compound & case & theory & remark & net Rh growth per cycle at 300 °C [atoms/nm²] \\
\hline
Rh(acac)(CO)$_{2}$/O$_{2}$ thermal ALD process for Rh on Rh(111) & doses: 10 Pa for 2 s then 100 Pa for 10 s, with 5 s purges, acac: acetylacetonate & a mean-field microkinetic model on r²SCAN+rVV10//rev-vdW-DF2 (worse than guessing on published processes) & this model missed its lab check; depends on steps whose barriers are unknown; the model has no sink for the precursor's carbon, so any that stays limits growth; the slab's lower magnetic state isn't used; self-limited growth & 4.8 \\